{"compound": "wurtzite GaN", "space_group": "P63mc", "system": "Ga on N's site, charge -1, spin 1/2, about Cs symmetry, nucleus: Ga with 3 N at 1.93 to 1.96 Å and 1 Ga at 2.26 Å, 2.26 Å from the atom with the most spin", "method": "HSE06", "remark": "the isotropic part lacks core polarization", "principal value of A(⁶⁹Ga) closest to zero [MHz]": 630, "⁶⁹Ga principal hyperfine coupling constant (second largest in magnitude) [MHz]": 632, "⁶⁹Ga A-tensor eigenvalue of largest magnitude [MHz]": 817}